First-principles data

compound & symmetry & system & theory & remark & result \\
\hline
α-cristobalite SiO$_{2}$(101) with a single-silanol density of 4.9 nm⁻² & - & band of the O-H stretch of hydrogen-bonded OH bonded to Si (one mode per cell) at the reacting site after the step O-Hf(C5H5)(OH)2* + H2O → O-Hf(OH)3* + CpH (earlier: HfCp(NMe2)3 binds at O-H and loses NMe2 as HNMe2, then H2O replaces the grafted group's NMe2 with OH, releasing HNMe2 (twice)), 1.6 nm² cell & rev-vdW-DF2 & such values missed their lab check in r2SCAN+rVV10; the product may have lower forms & harmonic wavenumber 3020 cm⁻¹ \\
dissociation of adsorbed H$_{2}$ into 2 adsorbed H on Al/Ni-terminated NiAl(110) precovered with H at 14.9 atoms/nm² & - & 0.94 nm² cell & harmonic transition-state theory on optB88-vdW//rev-vdW-DF2 & the same calculation in rev-vdW-DF2 missed its lab check on clean surfaces' barriers; the layer rearranges into a higher form than its reference, and a lower one may exist; DFT didn't follow the whole path & log10(k$_{rev}$/s⁻¹) at 300 °C, per site at unit coverages 9.1 \\
the aqueous cleavage of the Al-O bond of Al(OH)2(H2O)-OSi(OH)3 (a cluster model of a silicate of Al) by two HF & - & 3 further explicit waters, etchant at 1 mol/L, its parts already together, a path on which the metal first binds the new group & ωB97M-V/SMD//B3LYP-D4 & this method missed its lab check; includes the metal's uptake of water; the metal may hold too few waters; forms with a further bridge, which can be much lower, were left out & Gibbs energy change ΔG for forming the prereaction complex from the separated reactants at 25 °C -36.0 kJ mol⁻¹; ΔG of the first intermediate (bond unbroken, new non-aqua ligand on the metal) vs. separated reactants at 25 °C -75.1 kJ mol⁻¹ \\
ligand dissociation over Al-terminated Ni$_{2}$Al$_{3}$(10$\bar{1}$1) (*Ni(CH$_{3}$NC(CH$_{3}$)NCH$_{2}$) → *Ni + *CH$_{3}$NC(CH$_{3}$)NCH$_{2}$) & - & - & harmonic transition-state theory on rev-vdW-DF2 & this method missed its lab check on barriers; the saddle has no imaginary mode on a rigid slab; a lower minimum than the products' lies just after the saddle & log10(k$_{rev}$/s⁻¹) at 300 °C, per site at unit coverages 4.9 \\
amorphous Ga-Zn oxide (Ga:Zn = 1:2) & - & H atom (neighbours Zn at 1.55 Å (which has 3 O); nearest O at 2.56 and 2.77 Å) at interstitial H (charge -1; as H on metal; nearest metals Zn at 1.6 Å, Ga at 2.9 Å, Zn at 3.0 Å, Zn at 3.2 Å and Ga at 3.4 Å) & HSE06 on r2SCAN geometries & such values missed their lab check, which had only other elements; a learned potential made the glass; usually not the lowest form at this charge & C_Q(²H) 0.072 MHz; quadrupole asymmetry parameter η 0.01 \\
freestanding Hf$_{0.5}$Zr$_{0.5}$O$_{2}$ membrane with (112) faces and 8 cation layers, derived from the tetragonal P42/nmc polymorph & - & indexed on a 3.6 × 3.6 × 5.2 Å cell, Hf and Zr in alternate planes, with 1 HCl taken up on each face per 37 Å² cell & one-shot HSE06 on r2SCAN+rVV10 orbitals and geometries & not checked against measurements; it may have no barrier to the lower form; sensitive to the arrangement of H; only metastable; the k-mesh can miss a band edge & E$_{EA}$ from the bulk CB edge on the high-vacuum-level side of the film 3.63 eV; electron affinity from the bulk CBM at the surface with the lower vacuum level 3.49 eV \\
Be substituted at the Ta position in non-crystalline TaB$_{2}$ & - & mean over sites & RPBE on r2SCAN geometries & not checked against measurements; a learned potential made the glass; some hops end in hardly any well; some hops differ from the host atom's; only 2 sites gave a value; sites were chosen for an easy hop of the host's atom & vacancy-assisted diffusion activation energy measured from the Ta self-diffusion value (difference of migration barriers, less the binding to the vacancy) -0.82 eV \\
4H-carborundum & P6$_{3}$mc, No. 186 & Be dopant on a Si site neighboring an O interstitial (Be$_{Si}$–O$_{i}$), 4H polytype, charge -1, spin 1/2, on the quasi-cubic site of Si, about Cs symmetry, nucleus: C with 3 Si at 1.85 to 1.87 Å and 1 Be at 1.92 Å, 3.06 Å from the atom with the most spin & HSE & - & ¹³C hyperfine A-tensor eigenvalue closest to zero 25.3 MHz; A(¹³C) principal value (second largest in magnitude) 25.6 MHz; largest-magnitude principal component of the carbon-13 HFC tensor 34.0 MHz; core-polarization contribution to the ¹³C isotropic hyperfine coupling constant -2.37 MHz \\